formula, symmetry, theory, modulus of elasticity in shear [GPa], Young's modulus of elasticity [GPa]
CuGaPb2, I4/mcm, r2SCAN, 15, 41
orthorhombic C3GeSi2, Cmc2_1, r²SCAN+rVV10, 188, 438
MnFe2Si3, Cmmm, r2SCAN, 133, 340
monoclinic Ag2Li4Mg2Na3SrTe8, C2/m, r2SCAN, 12, 31